Calculated properties

monocation [Hf(C₆H₅O₇)(H₂O)₅]⁺ in water solution, square antiprismatic, singlet, ligand bound by 1 alcohol O and 2 carboxyl O, protonated at carboxyl O; ligand, in any protonation state: citrate / B3LYP-D4/C-PCM with no outer waters / bond length from Hf to the ligand's alcohol O: 2.061 Å / shortest bond length from Hf to the ligand's carboxyl O: 2.130 Å / longest bond length from Hf to the ligand's carboxyl O: 2.169 Å / shortest bond length from Hf to water: 2.258 Å / longest bond length from Hf to water: 2.354 Å